Calculations on Mn4FeGe3 (P-31m) with r2SCAN yield a shear modulus of 60 GPa and a Young's modulus of 152 GPa. With HSE06 + spin-orbit coupling, we obtain for the junction between Si0.09375Ge0.78125Sn0.125 and Si1−xGex (x = 0.84375), coherently strained to (001)-oriented Si0.34375Ge0.65625 an electron barrier from the first layer into the second of 0.0720 eV, a hole barrier from the first layer into the second of 0.354 eV, a computed first layer's gap of 0.443 eV and a computed second layer's gap of 0.869 eV.